transition-state theory on optB88-vdW//r2SCAN+rVV10 predicts that the reaction Mo(NtBu)2(NMe2)2 → Mo(NtBu)(NMe2)2* + NtBu* (Mo(NtBu)2(NMe2)2 = bis(tert-butylimido)bis(dimethylamido)molybdenum) at a full inhibitor layer of ethanol (bound by EtOH → C2H5O* + ½ H2; 6.7 per nm²) on clean (110) surface of tungsten (A = 1.48 nm², P = 10 Pa) (remark: not checked against measurements; a structure isn't fully relaxed; from a constrained structure, not a true saddle; its electronic state is in doubt; the inhibitors move aside, over an unknown barrier; with estimated vibrations) has a common logarithm of the forward reaction rate coefficient (per second, from the adsorbed state) at 250 °C of -63.3. transition-state theory on ωB97M-V//r2SCAN+rVV10 gives the reaction Mo(CO)6 → MoC6O6(NH2)* (in which the surface's Si-N bond parts, with what it took from the surface in brackets) at a full inhibitor layer of 1,2,4-triazole (bound by triazole + NH2* → C2H2N3* + NH3; 3.4 per nm²), less one molecule per cell, on amorphous Si$_{3}$N$_{4}$ surface with 4.3 NH$_{2}$ nm⁻² and 4.3 NH nm⁻² (A = 1.16 nm², P = 10 Pa) (remark: not checked against measurements; its edge-sharing tetrahedra may be unusually reactive; one patch of a glass that a learned potential made; the slab has a lower form; with estimated vibrations) a common logarithm of the forward reaction rate coefficient (per second, from the adsorbed state) at 250 °C of -9.3. transition-state theory on HSE06-D3(BJ)//r2SCAN+rVV10 gives the reaction SiMe2(NMe2)2 → SiMe2(NMe2)* + NMe2* (SiMe2(NMe2)2 = bis(dimethylamino)dimethylsilane) on amorphous HfO$_{2}$ surface bearing 6.7 OH groups per nm² (A = 1.19 nm², P = 10 Pa) (remark: r2SCAN+rVV10 missed its lab check on sticking probabilities; one patch of a glass that a learned potential made; with estimated vibrations) a common logarithm of the forward reaction rate coefficient (per second, from the adsorbed state) at 250 °C of -2.6. transition-state theory on ωB97M-V//r2SCAN+rVV10 predicts that the reaction Ru(tmm)(CO)3 → Ru(tmm)(CO)2* + CO (Ru(tmm)(CO)3 = tricarbonyl(trimethylenemethane)ruthenium) at a full inhibitor layer of trimethoxy(phenyl)silane (bound by SiPh(OMe)3 + H* → SiC8H11O2* + CH4O; 2.1 per nm²), less one molecule per cell, on amorphous SiO$_{2}$ surface bearing 4.1 OH groups per nm² (A = 1.45 nm², P = 10 Pa) (remark: not checked against measurements; an unconfirmed saddle; one patch of a glass that a learned potential made; the reference layer relaxed to a lower form; the slab has a lower form; with estimated vibrations) has a common logarithm of the forward reaction rate coefficient (per second, from the adsorbed state) at 250 °C of -3.7. transition-state theory on optB88-vdW//r2SCAN+rVV10 predicts that the reaction Si(nPr)Cl3 → Si(nPr)Cl2* + Cl* (Si(nPr)Cl3 = trichloro(propyl)silane) on amorphous Al$_{2}$O$_{3}$ surface bearing 7.2 OH groups per nm² (A = 1.11 nm², P = 10 Pa) (remark: r2SCAN+rVV10 missed its lab check on sticking probabilities; includes a surface proton's move; one patch of a glass that a learned potential made; the slab has a lower form; with estimated vibrations) has a common logarithm of the forward reaction rate coefficient (per second, from the adsorbed state) at 250 °C of 5.0. transition-state theory on optB88-vdW//r2SCAN+rVV10 gives the reaction [C5H4N]* + Ru(PhEt)(Et-chd) → [C5H4N]Ru(PhEt)* + Et-chd (Ru(PhEt)(Et-chd) = (1-ethyl-1,4-cyclohexadiene)(ethylbenzene)ruthenium) at a full inhibitor layer of pyridine (bound by pyridine → C5H4N* + ½ H2; 4.5 per nm²), less one molecule per cell, on bare TiN(100) (1.78 nm² cell, gas at 10 Pa) (remark: not checked against measurements; from a constrained structure, not a true saddle; its electronic state is in doubt; with estimated vibrations) a common logarithm of the forward reaction rate coefficient (per second, from the adsorbed state) at 250 °C of -35.5. transition-state theory on optB88-vdW//r2SCAN+rVV10 predicts that the reaction Ru(tmm)(CO)3 → Ru(tmm)(CO)2* + CO (Ru(tmm)(CO)3 = tricarbonyl(trimethylenemethane)ruthenium) at a full inhibitor layer of butanethiol (bound by BuSH + OH* → C4H9S* + H2O; 5.2 per nm²) on amorphous InGaZnO$_{4}$ surface bearing 6.9 OH groups per nm² (A = 1.16 nm², P = 10 Pa) (remark: not checked against measurements; from a constrained structure, not a true saddle; one patch of a glass that a learned potential made; the slab has a lower form; with estimated vibrations) has a common logarithm of the forward reaction rate coefficient (per second, from the adsorbed state) at 250 °C of -44.8. transition-state theory on rev-vdW-DF2//r2SCAN+rVV10 gives the reaction O-[C3H9Si]* + Ti(NMe2)4 → O-Ti(NMe2)3* + [C3H9Si]NMe2 (Ti(NMe2)4 = tetrakis(dimethylamido)titanium) at a full inhibitor layer of (dimethylamino)trimethylsilane (bound by SiMe3(NMe2) + H* → SiC3H9* + C2H7N; 3.4 per nm²), less one molecule per cell, on amorphous TiO$_{2}$ surface bearing 4.1 OH groups per nm² (A = 1.46 nm², P = 10 Pa) (remark: not checked against measurements; one patch of a glass that a learned potential made; with estimated vibrations) a common logarithm of the forward reaction rate coefficient (per second, from the adsorbed state) at 250 °C of -11.3. transition-state theory on rev-vdW-DF2//r2SCAN+rVV10 gives the reaction HfCp(NMe2)3 → Hf(C5H5)(NMe2)2* + NMe2* (HfCp(NMe2)3 = (cyclopentadienyl)tris(dimethylamido)hafnium) at a full inhibitor layer of pyridine (bound by pyridine → C5H4N* + ½ H2; 4.7 per nm²), less one molecule per cell, on clean (111) surface of copper (A = 1.48 nm², P = 10 Pa) (remark: not checked against measurements; from a constrained structure, not a true saddle; with estimated vibrations) a common logarithm of the forward reaction rate coefficient (per second, from the adsorbed state) at 250 °C of -19.4. transition-state theory on HSE06-D3(BJ)//r2SCAN+rVV10 predicts that the reaction Ru(EtCp)(dmpd) → C14H19Ru* + H* (by C-H scission; Ru(EtCp)(dmpd) = (2,4-dimethylpentadienyl)(ethylcyclopentadienyl)ruthenium) on Cu$_{2}$O(100) model of the Cu native oxide, with 5.6 bridging OH sites per nm² (A = 1.43 nm², P = 10 Pa) (remark: r2SCAN+rVV10 missed its lab check on sticking probabilities; crowded by its periodic images; with estimated vibrations) has a common logarithm of the forward reaction rate coefficient (per second, from the adsorbed state) at 250 °C of -3.2. transition-state theory on optB88-vdW//r2SCAN+rVV10 gives the reaction [C5H9O2]* + HfCp(NMe2)3 → NMe2* + [C5H9O2]Hf(C5H5)(NMe2)2* (HfCp(NMe2)3 = (cyclopentadienyl)tris(dimethylamido)hafnium) at a full inhibitor layer of pivalic acid (bound by tBuCOOH → C5H9O2* + ½ H2; 3.8 per nm²) on bare Ru(0001) (1.57 nm² cell, gas at 10 Pa) (remark: not checked against measurements; from a constrained structure, not a true saddle; its electronic state is in doubt; with estimated vibrations) a common logarithm of the forward reaction rate coefficient (per second, from the adsorbed state) at 250 °C of -33.8.